{"formula": "AlZn₃", "sg": "R3̄m, rhombohedral", "xc": "HSE12s", "theoretical band gap [eV]": 0.0}
{"formula": "MoTi₂Sb", "sg": "P4/mmm, tetragonal", "xc": "PBEsol", "remark": "without LO-TO splitting", "highest phonon wavenumber at q = 0 (without LO–TO splitting) [1/cm]": 284}
{"formula": "InVF₃", "sg": "Pm3̄m, cubic", "case": "(111) in-plane biaxial strain of -2%", "xc": "PBEsol+U", "largest on-site spin moment [Bohr magnetons]": 2.724, "strain energy per atom [meV per atom]": 2.659, "mean in-plane normal stress in the tension-positive convention [GPa]": -1.571}
{"formula": "zinc-blende ZnS", "sg": "F-43m", "xc": "PBEsol", "theoretical smallest valence-to-conduction band gap at the same k-point [eV]": 2.086, "expt.": "band gap 3.54 eV (sphalerite, 298 K)"}
{"formula": "GaAlBeTe₃Se", "sg": "P1, triclinic", "xc": "OFR2", "remark": "doubtful", "average electron effective mass [m₀]": 0.38}
{"formula": "Li₂GeO₃", "sg": "P2₁2₁2₁, orthorhombic", "xc": "r2SCAN+D3(BJ)", "remark": "doubtful", "directionally averaged hole effective mass (harmonic mean) [m₀]": 5.627}
{"formula": "Ti₂S₂SeTe", "sg": "P3m1, trigonal", "xc": "rMS-RPBEl", "electronic density of states near the Fermi level (within about 0.2 eV) [states/eV per atom]": 0.318}
{"formula": "Al₅PBi₂Sb₂", "sg": "R3m, rhombohedral", "case": "(0001) in-plane biaxial strain of -0.8%", "xc": "PBEsol", "strain energy per atom [meV per atom]": 1.285, "mean in-plane normal stress in the tension-positive convention [GPa]": -0.919}
{"formula": "ZnHg₄Se₂Te₃", "sg": "R3m, rhombohedral", "xc": "HSE06", "E_form [eV atom⁻¹]": -0.3}
{"formula": "SnSi4Ge5", "sg": "R3m", "xc": "AM05", "remark": "doubtful: it includes the strain energy of another functional's geometry", "E_form [eV atom⁻¹]": 0.1}
{"formula": "orthorhombic-II ZrO₂", "xc": "r2SCAN+D3(BJ)", "one-third of the trace of the high-frequency dielectric tensor": 5.763, "zero-frequency electronic refractive index (directional average)": 2.401, "expt.": "ZrO2 (phase not stated): electronic permittivity 4.8 (refractive index squared), refractive index 2.2 (average index)"}
{"formula": "Rh₂VMg", "sg": "P4/mmm, tetragonal", "xc": "PBEsol", "product of resistivity and electron mean free path in the ab plane [10⁻¹⁶ Ω m²]": 8.059, "c-axis resistivity scaling figure of merit (ρ_0λ) [10⁻¹⁶ Ω m²]": 6.356}
{"formula": "BiTl₂YSe₄", "sg": "P2/m, monoclinic", "xc": "PBEsol", "remark": "doubtful", "static dielectric constant": 42}
{"formula": "KCs₂OI", "sg": "P4/mmm, tetragonal", "xc": "TM", "cell volume per atom [Å^3/atom]": 37}
{"formula": "spinel Ni₂GeO₄", "case": "(001) in-plane biaxial strain of -1%", "xc": "PBEsol0", "cell volume per atom [Å^3/atom]": 10}
{"formula": "SnPtTe4", "sg": "P2/m", "xc": "r²SCAN", "average distance from the Te site to its 3 nearest neighbors [Å]": 2.903}